{"compound": "clean Si(001)-2×1", "system": "band of the bend of SiH bonded to three Si (2 modes per cell) at the reacting site after the step H2O(g) → OH* + H* (at the two atoms of one dimer (bare Si and bare Si)), 2.4 nm² cell", "method": "rev-vdW-DF2", "remark": "the product may have lower forms", "harmonic wavenumber (intensity-weighted mean) [cm-1]": 592}